Calculated properties

* free pair of neutral rhenium and iridium atoms, lowest state found, E_int/V_nn, with V_nn the nuclear repulsion energy: scalar-relativistic r2SCAN (remark: not checked against measurements) interatomic screening function at 1 Å separation 0.00352